Calculated properties

With PBEsol, we obtain for Hf2Ta2NbCN4 in Cm a density of 13.30 g/cm³, a mean nearest-neighbour distance of 2.170 Å, a cell length a of 10.44 Å, a lattice constant b of 3.132 Å, a cell length c of 7.724 Å and an interaxial angle β in the conventional cell of 119.6 deg.

With PBE, we obtain for an aluminum substitutional on germanium (Al_Ge) in Ge2 N4 Si1 in I-42d (1 out of 8) a net spin magnetic moment per cell of 1 μB and a maximum site-projected spin moment of 0.101 μB.

With PBE, we obtain for a neutral S-on-Ge antisite in a sheet of GeS (32-atom cell) a vertical distance between the top and bottom atoms of 3.205 Å, a mean radial displacement of the defect's first coordination shell (positive outward) of 0.185 Å and a maximum change in position of a host atom of 0.580 Å.

Calculations on a (11-20) slab of Al1 Ga1 Sb2 in R3m (6.6 Å slab) with PBE yield a specific surface energy of 0.5 J m-2.